First-principles data

According to GGA-PBEsol, rhombohedral AlGaP2 in R3m, no. 160 (remark: doubtful: it includes the strain energy of another functional's geometry) has a heat of formation of -0.48 eV per atom.

According to PET-MAD-S 1.6 (machine-learned potential), orthorhombic AgLiNa3Cl3Br2 in Imm2, no. 44 has a heat of formation of -1.71 eV per atom.

At the MACE-MPA-0 (machine-learned potential) level, cubic Cu8O2SeS in F-43m, no. 216 (remark: doubtful: the cell and its end members may not have kept one structure) shows a Cu4OS–Cu4OSe mixing energy (P-43m endmembers as reference) of 3.661 meV atom⁻¹.

At the GGA-PBEsol level, the point defect Cd_Ga in orthorhombic AlGaInP3 in C2221, no. 20 (1 in 4) shows a lattice constant a of 5.580 Å, a unit cell dimension b of 16.99 Å, a lattice parameter c of 5.622 Å, an average of the 4 shortest interatomic distances from the doping site of 2.507 Å and a ΔV_atom/V_atom of 1.549 %.

According to PET-OMat-S+D3(BJ) (machine-learned potential), an ultrathin sheet of monoclinic GaCuI4 in C2/m, no. 12 (1 layer) has a cleavage energy of 0.29 J m-2.

At the PBE+D3(BJ) level, an ultrathin sheet of monoclinic WNbS4 in Cm, no. 8 (2 layers) shows a mean nearest-neighbour distance of 2.419 Å, a distance between the outermost atomic planes of 9.076 Å and an average layer spacing d_avg of 5.919 Å.

According to GGA-PBEsol, monoclinic CdZn3Mg2O6 in Cm, no. 8 has an atomic volume of 12.5 A^3/atom.

According to LDA, monoclinic Ge2BiSbTe5(010) in Cm, no. 8 (12.1 Å film) has an ionization potential of 4.78 eV.